First-principles data

Ta6FeAlGa [P-6] was studied in r²SCAN (remark: doubtful: the cell and its end members may not have kept one structure), where its formation energy referenced to the P6̄2m phases of Ta₆FeAl₂ and Ta₆FeGa₂ equals 0.362 meV/atom.